First-principles data

compound, case, theory, remark, result
Te in place of Ge or Si at the interface of C49-TiSi2(010) on Si0.5Ge0.5(001), 1.62×10¹⁴ per cm², hybrid DFT (HSE06), a lone dopant may differ; an idealized interface; the same calculation in r2SCAN failed its lab check, "energy relative to the main interface site (in place of Si, in the interior of Si0.5Ge0.5) 2.76 eV; energy relative to the main interface site (in place of Si, in the third atomic layer of Si0.5Ge0.5) 1.68 eV; energy relative to the main interface site (in place of Si, in the first atomic layer of C49-TiSi2) 0.00 eV; energy relative to the main interface site (in place of Si, in the interior of C49-TiSi2) 3.20 eV"
Lu3Si5 on AlP(110), -, DFT (r2SCAN), -, interface energy 0.40 J/m²
GeSb2Te4 (0001) (R-3m) with a Ni (111) (Fm-3m) overlayer, -, r2SCAN+rVV10, -, shortest distance across 2.57 Å; interface dipole 0.54 eV
V2AlC (0001) (P6_3/mmc) with a SrTl (111) (Pm-3m) overlayer, -, r2SCAN+rVV10, -, work of separation 2.69 J/m²; shortest distance across 2.86 Å; contact potential -1.38 eV
CaMg2As2 (10-11) (P-3m1) with a TiSi2 (001) (Cmcm) overlayer, -, r2SCAN+rVV10, -, shortest distance across 2.64 Å; interface dipole 1.09 eV
"largely disordered Zr3Sr electrode on Al2O3, with 2 interfacial O atoms per nm²", -, DFT (r2SCAN), a learned potential made the glass, work function of the parted electrode 2.842 eV; unrelaxed work of separation 3.099 J/m²
Mo2N (001) (I4_1/amd) on a PtS (101) (P4_2/mmc) substrate, -, r2SCAN+rVV10 with HSE06 band edges, this method failed a lab check: a barrier's change between two metals on one substrate, electron barrier 0.93 eV; hole barrier 0.63 eV
RuAl/ZnO (000-1) Schottky contact, -, DFT (r2SCAN), -, interface energy -1.30 J/m²
MoSi-terminated Mo3Si (001) (A15 type) with a Pb (001) overlayer, -, r2SCAN+rVV10, -, work of separation 1.63 J/m²; work of adhesion (at most twice the metal's surface energy) 0.93 J/m²; contact angle 0 degrees; spacing 2.38 Å
Fddd TiSi2(111) on Pnma SnS(100), -, r2SCAN+rVV10, -, shortest distance across 2.28 Å; interface dipole 0.35 eV
TiO2 (101) (I4_1/amd) with an Y3TaO7 (100) (C222_1) overlayer, -, r2SCAN+rVV10, -, work of separation 1.22 J/m²; shortest distance across 1.77 Å; interface dipole -1.56 eV
I4/mmm Bi2O2Se(112) on Fd-3m Ag2MoO4(111), -, r2SCAN+rVV10 with HSE06 band edges, -, valence offset (film less substrate) 1.04 eV
"TaSi2/Si (110) Schottky contact, with Te segregated at the interface", -, r2SCAN with HSE06 band edges, this method failed its lab check, electron barrier 0.23 eV; hole barrier 0.89 eV
CoIn electrode on HfO2, -, r2SCAN with HSE06 band edges, a learned potential made the glass; doubtful, hole barrier 3.835 eV
TaPd2/Si (110) Schottky contact, -, DFT (r2SCAN), -, interface energy -0.05 J/m²
Ca5Au2/c-BN (110) Schottky contact, -, DFT (r2SCAN), -, interface energy 2.52 J/m²
GaN (110) (F-43m)/AlInP2 (112) (P-4m2) [zincblende (110)], -, r2SCAN+rVV10 with HSE06 band edges, -, valence offset (film less substrate) -1.26 eV; conduction offset (film less substrate) -0.44 eV
NiSb2/Ge (110) Schottky contact, -, DFT (r2SCAN), -, interface energy 0.87 J/m²
LaIr2/3C-SiC (110) Schottky contact, -, DFT (r2SCAN), -, interface energy 2.01 J/m²
amorphous Dy0.7Al0.3O1.5 on 4H-SiC, -, DFT (r2SCAN), a learned potential made the glass, insulator density 6.881 g/cm³; insulator's optical permittivity 3.463
crystalline IrRu on amorphous Al2O3 with 2 O/nm² between them, -, DFT (r2SCAN), a learned potential made the glass; this method failed its lab check, effective work function 5.453 eV
Ba/4H-SiC (0001) Schottky contact, -, DFT (r2SCAN), -, interface energy 1.48 J/m²
ZrNi/InP (100) Schottky contact, -, r2SCAN with HSE06 band edges, this method failed its lab check, electron barrier 0.40 eV; hole barrier 0.93 eV
TiO2 (101) (I4_1/amd) with a Bi4Se3 (0001) (R-3m) overlayer, -, r2SCAN+rVV10, this method failed a lab check: work of separation, work of separation 0.31 J/m²
R-3 Pd20Te7(11-20) on Pnma Ni2Si(100), -, r2SCAN+rVV10, -, work of separation 3.02 J/m²; shortest distance across 2.41 Å; contact potential 0.31 eV
Pm-3m MgAu(100) on Pm-3m Sr3SnO(100), -, r2SCAN+rVV10, -, work of separation 1.92 J/m²; shortest distance across 2.69 Å; contact potential 1.85 eV
"CuI (110) (F-43m)/CuAlTe2 (110) (I-42d), lattice match 2", -, hybrid DFT (HSE06), this method missed its lab check, valence offset (film less substrate) -0.03 eV; conduction offset (film less substrate) 0.41 eV
S substituting for Ge or Si at the Ti5Si3(0001)/Si0.5Ge0.5(111) interface, 1.88×10¹⁴/cm², hybrid DFT (HSE06), another sort of site lies lower; the contact is strongly strained; a lone dopant may differ; an idealized interface; the same calculation in r2SCAN failed its lab check, "energy relative to the main interface site (in place of Ge, in the interior of Si0.5Ge0.5) 3.45 eV; energy relative to the main interface site (in place of Ge, in the third atomic layer of Si0.5Ge0.5) 2.12 eV; energy relative to the main interface site (in place of Si, in the second atomic layer of Ti5Si3) 0.00 eV; energy relative to the main interface site (in place of Si, in the interior of Ti5Si3) 1.58 eV"
PbHfO3/BaZrO3 interface grown on PbZrO3(001), -, a dielectric-dependent hybrid + SOC, -, hole barrier from the first layer into the second 1.047 eV; computed first layer's gap 3.298 eV; computed second layer's gap 5.262 eV
Cu6Sn5 (001) (C2/c) on a Cu3VS4 (110) (P-43m) substrate, -, r2SCAN+rVV10 with HSE06 band edges, this method failed a lab check: a barrier's change between two metals on one substrate, electron barrier 0.59 eV; hole barrier 1.41 eV
ZnTiO3 (10−14) (ilmenite type) with a CuAu (101) overlayer, -, r2SCAN+rVV10, -, spacing 1.73 Å
interstitial F at the TiSi(101)/Si(001) interface, 1.69×10¹⁴/cm², DFT (r2SCAN), another sort of site lies lower; an idealized interface; this method failed its lab check, "energy relative to the main interface site (as an interstitial, in the interior of Si) 1.35 eV; energy relative to the main interface site (as an interstitial, in the interface) 0.00 eV; energy relative to the main interface site (in place of Si, in the interior of TiSi) 1.13 eV; energy relative to the main interface site (as an interstitial, in the interior of TiSi) 1.92 eV"